Q: What does r2SCAN+rVV10 give for NiHf2Te2 in P63/mmc?
A: The magnetization M is 0.2 Bohr magnetons per atom.

Task: estimate the r2SCAN result for body-centered cubic silver phosphate.
Answer: magnetization M 0.0 Bohr magnetons per atom

Q: What does r2SCAN+U+rVV10 give for VReBr₆ (vanadium rhenium bromide) in Pnnm, #58?
A: The magnetization M is 0.0 Bohr magnetons per atom.

Q: What does r2SCAN give for CuO (cupric oxide) in P6₂22, #180?
A: The magnetization M is 0.0 Bohr magnetons per atom.

Q: What does r2SCANh give for LuBiO3 in R3c?
A: The magnetization M is 0.0 Bohr magnetons per atom.

Task: estimate the r2SCAN result for Li3PS4 in Pmc21.
Answer: magnetization M 0.0 Bohr magnetons per atom

Task: estimate the r2SCAN+rVV10 result for Ag₂HgI₄ (silver tetraiodomercurate) in P4̄2m, #111.
Answer: magnetization M 0.0 Bohr magnetons per atom

Q: What does r2SCAN give for Sr2Cr3CoAs4 in C2/m?
A: The magnetization M is 0.9 Bohr magnetons per atom.

Q: What does PBE give for ScIr2Ga in I4/mmm?
A: The magnetization M is 0.0 Bohr magnetons per atom.

Task: estimate the PBE result for LiSrAs (lithium strontium arsenide) in P4/nmm, #129.
Answer: magnetization M 0.0 Bohr magnetons per atom

Task: estimate the r2SCAN result for the La-Pd-Sn compound LaPdSn in Imm2, #44.
Answer: magnetization M 0.0 Bohr magnetons per atom

Q: What does PBEsol give for NaTlS₂ (sodium thallium sulfide) in I4̄2d, #122?
A: The magnetization M is 0.0 Bohr magnetons per atom.

Task: estimate the PBE result for WSi₂N₄ in P6₃/mmc, #194.
Answer: magnetization M 0.0 Bohr magnetons per atom

Q: What does r2SCAN+rVV10 give for Ag₂HgSnS₄ (silver mercury tin sulfide) in I4̄, #82?
A: The magnetization M is 0.0 Bohr magnetons per atom.

Task: estimate the HSEsol result for PdPt₃S₄ (palladium platinum sulfide) in Pmmm, #47.
Answer: magnetization M 0.0 Bohr magnetons per atom

Task: estimate the r2SCAN result for Mg₂GeSiP₄ in Pc, #7.
Answer: magnetization M 0.0 Bohr magnetons per atom

Q: What does r2SCAN give for Mn₄Ni₅Sb₄ (manganese nickel antimonide) in P4̄3m, #215?
A: The magnetization M is 1.3 Bohr magnetons per atom.

Q: What does r2SCAN+U+rVV10 give for VBr2 in Fd-3m?
A: The magnetization M is 0.0 Bohr magnetons per atom.

Task: estimate the PBE result for RbPbI₃ (rubidium lead iodide) in Pnma, #62.
Answer: magnetization M 0.0 Bohr magnetons per atom

Q: What does PBE give for RbCuMn₃S₄ (rubidium copper manganese sulfide) in Ima2, #46?
A: The magnetization M is 0.0 Bohr magnetons per atom.

Task: estimate the r2SCAN+rVV10 result for CsYbCl₃ (cesium ytterbium chloride) in Pm3̄m, #221.
Answer: magnetization M 0.0 Bohr magnetons per atom

Q: What does PBE give for Y₃MnTe₆ (yttrium manganese telluride) in R3, #146?
A: The magnetization M is 0.4 Bohr magnetons per atom.

Q: What does r2SCAN give for LaPtAl3 in I4mm?
A: The magnetization M is 0.0 Bohr magnetons per atom.

Q: What does r2SCAN give for Cu₃AsSe₄ in Pmn2₁, #31?
A: The magnetization M is 0.0 Bohr magnetons per atom.

Q: What does HSEsol give for Cs₂LaInI₆ (cesium lanthanum indium iodide) in Fm3̄m, #225?
A: The magnetization M is 0.0 Bohr magnetons per atom.

Task: estimate the r2SCAN result for the Ca-Ag-Pb compound Ca₂Ag₂Pb in Immm, #71.
Answer: magnetization M 0.0 Bohr magnetons per atom

Q: What does r2SCAN give for TiReP (titanium rhenium phosphide) in Ima2, #46?
A: The magnetization M is 0.0 Bohr magnetons per atom.

Q: What does r2SCAN give for InAlSnCl₆ (indium aluminum tin chloride) in P1, #1?
A: The magnetization M is 0.0 Bohr magnetons per atom.

Q: What does r2SCAN give for the Pt-Cu-Be compound PtCuBe₂ in P2₁, #4?
A: The magnetization M is 0.0 Bohr magnetons per atom.

Task: estimate the PBE result for ZrIrP (zirconium iridium phosphide) in Pnma, #62.
Answer: magnetization M 0.0 Bohr magnetons per atom

Task: estimate the r2SCAN+U result for Pb2FeF6 in Cmce.
Answer: magnetization M 0.0 Bohr magnetons per atom

Q: What does r2SCAN+rVV10 give for RhSeI in P3m1?
A: The magnetization M is 0.0 Bohr magnetons per atom.